Simulation summary

rev-vdW-DF2 gives PtTi2Se2Te4 (P-6m2) (on the lattice of PtMo2Se2Te4) a mean density of states in a window of roughly ±0.2 eV centred on EF of 0.827 states/eV per atom.
MS-PBEl predicts that Y2ScIrAl3Sn2 (Amm2) has a mean density of states in a window of roughly ±0.2 eV centred on EF of 0.272 states/eV per atom.
GGA-PBEsol predicts that Au2AlF5 (Immm) has a mean density of states in a window of roughly ±0.2 eV centred on EF of 0.464 states/eV per atom.
OFR2 predicts that Pd7Li3 (C2/m) (fixed Ni7Li3 cell) (remark: doubtful: a control may not isolate what it is meant to, or may not be quite as described) has a mean density of states in a window of roughly ±0.2 eV centred on EF of 0.612 states/eV per atom.
rev-vdW-DF2 predicts that PdSi (Pm-3m) has a mean density of states in a window of roughly ±0.2 eV centred on EF of 0.368 states/eV per atom, an average Fermi velocity of 8.806 10⁵ m/s and a relative total energy (Pnma phase taken as zero) of 274.7 meV per atom.
DFT-LDA gives niccolite (NiAs) (+1.5% equibiaxial strain in (0001)) a mean density of states in a window of roughly ±0.2 eV centred on EF of 0.595 states/eV per atom, an average Fermi velocity of 5.288 10⁵ m/s, an E(ε) − E(0) of 4.485 meV per atom and a mean in-plane stress (negative in compression) of 3.671 GPa.
r²SCAN predicts that Mn3Si (P63/mmc) (remark: not the ground state) has a mean density of states in a window of roughly ±0.2 eV centred on EF of 0.441 states/eV per atom, a spin polarization around the Fermi energy of -2.32 % and a maximum site-projected spin moment of 3.239 Bohr magnetons. As measured, Mn3Si (DO3, Fm-3m) has an ordered moment of 1.72 μB (for Mn, B site).
GGA-PBEsol gives MnFe (Cmmm) (-1.2% biaxial strain in the (010) plane) (remark: doubtful) a mean density of states in a window of roughly ±0.2 eV centred on EF of 0.998 states/eV per atom, a maximum site-projected spin moment of 1.365 Bohr magnetons, an E(ε) − E(0) of 3.252 meV per atom and a mean in-plane stress (negative in compression) of -4.094 GPa.